Simulation summary

one Sb atom on free-standing monolayer 1H-MoSe2 with a vacancy of one Mo and all its six Se neighbours, where it lands, in a periodic sheet of 74 atoms | r2SCAN+rVV10 | ε_HOMO relative to E_vac on the atom's side: -5.37 eV | E_LUMO − E_vac (atom side): -5.15 eV
one Ni atom on free-standing monolayer 1H-MoS2 with a vacancy of one Mo and three of its S neighbours (cut from the upper face), where it lands from above, in a periodic sheet of 77 atoms | r2SCAN+rVV10 | ε_HOMO relative to E_vac on the atom's side: -5.76 eV | E_LUMO − E_vac (atom side): -5.36 eV
1T-PtSe2 monolayer, free-standing, with one top-side Se point vacancy and one Pt atom, adsorbed from above, 47-atom sheet supercell | r2SCAN+rVV10 | ε_HOMO relative to E_vac on the atom's side: -5.91 eV | E_LUMO − E_vac (atom side): -4.28 eV
lone Cs atom on a one-layer-thick, defect-free h-BN membrane without a substrate, adsorbed state, 72-atom supercell of the sheet | r2SCAN+rVV10 | ε_HOMO relative to E_vac on the atom's side: -2.33 eV | E_LUMO − E_vac (atom side): -1.59 eV
single Ta atom on suspended 1H-MoS2 monolayer with three S-column vacancies surrounding a single ring, adsorbed state, 75-atom supercell of the sheet | HSE06+rVV10 on r2SCAN+rVV10 geometries | ε_HOMO relative to E_vac on the atom's side: -5.79 eV | E_LUMO − E_vac (atom side): -4.86 eV
one Ir atom on free-standing single-layer h-BN with one missing B atom, under 6% biaxial tensile strain, adsorbed state, 71-atom supercell of the sheet | HSE06+rVV10 on r2SCAN+rVV10 geometries | ε_HOMO relative to E_vac on the atom's side: -5.97 eV | E_LUMO − E_vac (atom side): -2.73 eV
individual Ti atom on a free-standing 1H-WSe2 membrane with a single-atom W vacancy, adsorbed from above, 80-atom sheet supercell | HSE06+rVV10 on r2SCAN+rVV10 geometries | ε_HOMO relative to E_vac on the atom's side: -5.51 eV | E_LUMO − E_vac (atom side): -4.92 eV
one Na atom on free-standing pristine monolayer 1H-MoS2, at 2% biaxial tension, where it lands, in a periodic sheet of 81 atoms | HSE06+rVV10 on r2SCAN+rVV10 geometries (remark: the spin state depends on the k-mesh) | ε_HOMO relative to E_vac on the atom's side: -4.15 eV | E_LUMO − E_vac (atom side): -3.85 eV
one Na atom on free-standing monolayer 1H-WS2 with one S vacancy in the upper face, where it lands from above, in a periodic sheet of 80 atoms | HSE06+rVV10 on r2SCAN+rVV10 geometries | ε_HOMO relative to E_vac on the atom's side: -4.77 eV | E_LUMO − E_vac (atom side): -3.73 eV
single Cr atom on freestanding 1H-WS2 monolayer with one S vacancy in the top S layer, adsorbed from above, 80-atom sheet supercell | r2SCAN+rVV10 | ε_HOMO relative to E_vac on the atom's side: -5.07 eV | E_LUMO − E_vac (atom side): -4.48 eV
1T-SnS2 monolayer, free-standing, with one top-side S point vacancy and one Cr atom, adsorbed from above, 47-atom sheet supercell | r2SCAN+rVV10 | ε_HOMO relative to E_vac on the atom's side: -5.70 eV | E_LUMO − E_vac (atom side): -5.28 eV
1T-PtSe2 monolayer, free-standing, with one top-side Se point vacancy and one Al atom, adsorbed from above, 47-atom sheet supercell | HSE06+rVV10 on r2SCAN+rVV10 geometries | ε_HOMO relative to E_vac on the atom's side: -5.45 eV | E_LUMO − E_vac (atom side): -5.13 eV
single Y atom on freestanding 1H-MoTe2 monolayer with an Te divacancy formed by removing the top and bottom Te atoms of one column, adsorbed state, 61-atom supercell of the sheet | r2SCAN+rVV10 | ε_HOMO relative to E_vac on the atom's side: -4.48 eV | E_LUMO − E_vac (atom side): -3.76 eV
one Mo atom on free-standing monolayer 1H-MoS2 with one Mo vacancy, adsorbed state, 80-atom supercell of the sheet | HSE06+rVV10 on r2SCAN+rVV10 geometries | ε_HOMO relative to E_vac on the atom's side: -6.45 eV | E_LUMO − E_vac (atom side): -4.27 eV
one Ru adatom on free-standing monolayer 1H-MoS2 with two S vacancies, one per face at the closest possible separation, under 2% biaxial tensile strain, adsorbed state, 79-atom supercell of the sheet | HSE06+rVV10 on r2SCAN+rVV10 geometries | ε_HOMO relative to E_vac on the atom's side: -5.91 eV | E_LUMO − E_vac (atom side): -4.62 eV
free-standing monolayer 1H-MoS2 with one S vacancy in the upper face, at 2% biaxial tension, 80-atom periodic supercell | r2SCAN+rVV10 | highest filled level relative to the vacuum (upper face): -5.96 eV | lowest empty level relative to the vacuum (upper face): -4.96 eV